Within HSE, ordered Pb4Se1.5S1.5 [C2/m, no. 12] is found to have a calculated band gap of 0.0 eV.
A neutral vacant Te site (site 1 of 8) in HfPtPd2Te8 [P3m1, no. 156] (36-atom host supercell, chemical potentials taken from the elemental phases) was studied in r2SCAN-L (remark: doubtful: it includes the strain energy of another functional's geometry), where its formation energy equals 0.9 eV.
Within GGA-PBEsol, UBiTe [P4/nmm, no. 129] is found to have a density of states within about 0.2 eV of the Fermi level of 2.590 states/eV per atom, a spin polarisation near the Fermi level of 85.85 % and a largest spin moment on one atom of 2.394 μB.
Ge substituting for Ga (site 1 of 2) in BaSrGa2Al2 [P4mm] (1 in 8) was studied in optB86b-vdW (remark: doubtful: it includes the strain energy of another functional's geometry), where its substitution energy equals -0.1 eV.
P incorporated on the C sublattice (next to 6 Ta) in Zr2Ta2MoC5 [Cm, no. 8] (1 of 15 replaced) was studied in r2SCAN+SOC, where its density of states within about 0.4 eV of the Fermi level equals 0.336 states/eV per atom.
Within GGA-PBEsol, neutral interstitial O in MoRh2Al [P4/mmm, no. 123] (32-atom host supercell, chemical potentials taken from the elemental phases) is found to have a formation energy of 0.7 eV.
The (110) surface of YAl [Pm-3m] (10.1 Å film) was studied in HSEsol (remark: doubtful), where its work function equals 3.3 eV.
Within r²SCAN, a neutral Mn vacancy in BaMnPF [P4/nmm] (32-atom cell) (remark: doubtful: the average over energy may be far from the value at the Fermi level itself, and can even change the other way) is found to have a spin polarisation near the Fermi level of 64.94 %.
The (110) facet of Ca2Ru3O8 [C2/m, no. 12] (5.0 Å slab) was studied in r²SCAN, where its surface energy equals 1.1 J/m2.
Within HSE, the (11-20) surface of CaYSeS [R3m] (5.9 Å film) is found to have a calculated band gap of 0.0 eV.
The (110) surface of NiTaO4 [I41md] (7.0 Å film) was studied in PET-OMat-S (machine-learned potential), where its surface energy equals 0.8 J/m2.
Within r2SCAN+rVV10, the (010) facet of Sc3AsTe [P21/m, no. 11] (5.9 Å slab) is found to have a surface energy of 1.4 J/m2.